Formula  Symmetry  Functional  E<sub>form</sub> [eV atom⁻¹]
Hf<sub>3</sub>SiO<sub>8</sub>  Immm  PBEsol  -3.33
ScPd2In2  P-3m1  r2SCAN  -0.75